First-principles data

Calculations on Ru(0001) on ZnO(10−10) (wurtzite structure) with r²SCAN+rVV10 yield an equilibrium interface separation deq of 2.04 Å.

With r²SCAN+rVV10, we obtain for the PtSi(210)/Nb(110) interface an equilibrium interface separation deq of 1.78 Å.

Calculations on the WO3(001)/Bi(0001) interface with r²SCAN+rVV10 yield an equilibrium interface separation deq of 1.78 Å.

Calculations on Sb(0001) on ZrSiO4(101) (zircon structure) with r²SCAN+rVV10 yield an equilibrium interface separation deq of 2.83 Å.

Calculations on the LaAlO3(10−10)/Na(110) interface with r²SCAN+rVV10 yield an equilibrium interface separation deq of 1.28 Å.

Calculations on Zr(0001) on La2O3(0001) (A-type sesquioxide structure) with r²SCAN+rVV10 yield an equilibrium interface separation deq of 1.41 Å.

With r²SCAN+rVV10, we obtain for the corundum-structured Ga2O3(01−12)/Au(111) interface an equilibrium interface separation deq of 2.22 Å.

With r²SCAN+rVV10, we obtain for the MgF2(100)/Ru(0001) interface an equilibrium interface separation deq of 2.37 Å.

With r²SCAN+rVV10, we obtain for Sn(100) on C(0001) (graphite structure) an equilibrium interface separation deq of 3.53 Å.

With r²SCAN+rVV10, we obtain for Ta(110) on HfO2(111) (baddeleyite structure) an equilibrium interface separation deq of 1.37 Å.

With r²SCAN+rVV10, we obtain for Ir(001) on HfO2(100) (polar orthorhombic hafnia structure) an equilibrium interface separation deq of 1.53 Å.

With r²SCAN+rVV10, we obtain for the rock salt-structured TaN(110)/Os(0001) interface an equilibrium interface separation deq of 2.14 Å.

With r²SCAN+rVV10, we obtain for the LaInO3(010)/CuAu(101) interface an equilibrium interface separation deq of 1.79 Å.

With r²SCAN+rVV10, we obtain for the IrO2(110)/Co(0001) interface an equilibrium interface separation deq of 1.29 Å.

With r²SCAN+rVV10, we obtain for the Y2Si2O7(111)/W(110) interface (remark: the interface didn't stay intact) an equilibrium interface separation deq of 1.45 Å.

With r²SCAN+rVV10, we obtain for the Si-terminated Ti3SiC2(0001)/Pd(001) interface an equilibrium interface separation deq of 1.54 Å.

With r²SCAN+rVV10, we obtain for the SrF2(110)/In(101) interface an equilibrium interface separation deq of 2.91 Å.

With r²SCAN+rVV10, we obtain for the CaF2(111)/Be(0001) interface an equilibrium interface separation deq of 2.14 Å.

With r²SCAN+rVV10, we obtain for the Mo-terminated Mo3Si(110)/Hf(0001) interface an equilibrium interface separation deq of 1.70 Å.

Calculations on the Sr2TiO4(001)/Rh(001) interface with r²SCAN+rVV10 yield an equilibrium interface separation deq of 2.33 Å.

With r²SCAN+rVV10, we obtain for the CaZrO3(001)/Au(001) interface an equilibrium interface separation deq of 2.23 Å.

Calculations on Re(0001) on TiSi-ended Ti5Si3(0001) (Mn5Si3 structure) with r²SCAN+rVV10 yield an equilibrium interface separation deq of 1.98 Å.

Calculations on Pt(001) on TiO2(110) (rutile structure) with r²SCAN+rVV10 yield an equilibrium interface separation deq of 1.75 Å.

With r²SCAN+rVV10, we obtain for Ca(001) on LaScO3(001) (orthorhombic perovskite structure) an equilibrium interface separation deq of 1.67 Å.